DFT results

Within PBEsol on HSE06 geometries, the F interstitial next to a S dopant on an O site (F_{i}–S_{O}) in m-HfO2 (charge 0, spin 1/2, on the O site with 3 Hf at a mean 2.08 Å, about C1 symmetry, nucleus: S with 3 O at 2.24 to 2.53 Å, 4 Hf at 2.45 to 2.64 Å and 1 F at 2.54 Å, part of the defect and with the most spin) (remark: this charge is never the stable one) is found to have a quadrupole coupling eQVzz/h of ³³S of -26.4 MHz and a net spin on the atom (in its Voronoi cell) of 0.467 electrons.